Simulation summary

monoclinic W₃Ni₂ (space group C2/m); SevenNet-l3i5 (machine-learned potential) (remark: without LO-TO splitting); highest Γ-point phonon frequency: 245 cm-1
trigonal NaScCdF₆ (space group P3); DFT (r2SCAN) (remark: without LO-TO splitting); highest Γ-point phonon frequency: 475 cm-1